## clean TiN(100), surface Ti atom (bonded to 5 N, and to C of the adsorbate; level with the adsorbate-free surface's top heavy atom; one of 2 alike) beside intact adsorbed hexafluorobutadiene, coverage 0.86 per nm²
RPBE ΔSCF on r²SCAN+rVV10 geometries results
remark: its lab check passed, but had no case like this; partly dissociated, with a bond stretched by over 18%; its calibration, in a metal, may not carry over; at best metastable, as a reacted form is lower
Ti 2p3/2 core-level binding energy relative to E_F (calibrated against one experimental peak): 454.88 eV

## clean anatase TiO₂(101), surface Ti atom (bonded to 5 O, and to N of the adsorbate; 0.4 Å below the adsorbate-free surface's top heavy atom) beside the adsorbed product of the step SiMe3(NMe2) → SiMe3* + NMe2*, coverage 0.86 per nm²
r²SCAN ΔSCF on r²SCAN+rVV10 geometries results
remark: its lab check passed, but had no case like this; its calibration, in a metal, may not carry over; the product may have lower forms; less sure for a transition metal in a compound
BE(Ti 2p3/2) relative to E_vac of the surface prior to adsorption (single-line experimental calibration): 462.96 eV

## pristine (001) facet of C54-type TiSi₂, surface Ti atom (bonded to 7 Si, and to O of the adsorbate; level with the adsorbate-free surface's top heavy atom; one of 2 alike) beside reacted H2O2 (split into OH (on Ti) and OH (on Si and Ti)), coverage 0.64 per nm²
PBEsol ΔSCF on r²SCAN+rVV10 geometries results
remark: its lab check passed, but had no case like this; the thin slab distorts; the surface is metastable, as it has a lower form; its calibration, in a metal, may not carry over; other products may be lower
Ti 2p3/2 core-level binding energy relative to E_F (calibrated against one experimental peak): 454.03 eV

## O-enriched TiN(001)/monoclinic HfO₂(010)/TiN(001) heterostructure (O excess of 7.5 nm⁻²), Ti atom (bonded to 1 O at 1.93 Å and 5 N at 2.06 to 2.26 Å; in the electrode's outer plane) in a stack
LAK ΔSCF on r²SCAN geometries results
remark: atoms' shifts narrowly missed their lab check; one small model of the interface
Ti 2p3/2 core-level binding energy referenced to E_F and calibrated against one experimental peak: 455.90 eV
Ti 2p core-level shift (CLS) with respect to the mean line inside the electrode: 0.87 eV

## adsorbate-free Ir (111) facet, Ti atom (bonded to 4 F, and to Ir of the surface) of intact adsorbed TiF4, coverage 0.98 per nm²
RPBE ΔSCF on r²SCAN+rVV10 geometries results
remark: its lab check passed, but had no case like this; its calibration, in a metal, may not carry over; less sure for a transition metal in a compound
Ti 2p3/2 core-level binding energy relative to E_F (calibrated against one experimental peak): 455.98 eV